Simulation summary

## HfGeO4 [Cmmm], (100) surface, 9.7 Å film
PBE0@PBE results
computed smallest direct gap: 3.303 eV

## CdHgS₂ [No. 156], (11-20)-oriented surface, 4.2 Å thick
DFT-PBEsol results
computed smallest direct gap: 1.845 eV

## TiS₂ [No. 194], 2D sheet, number of layers: 4
hybrid DFT (HSE06) results
computed smallest direct gap: 1.721 eV

## zinc-blende SiGe [F-43m], (110) surface, 3.9 Å film, hydrogen-capped
HSE06@PBE results
computed smallest direct gap: 2.858 eV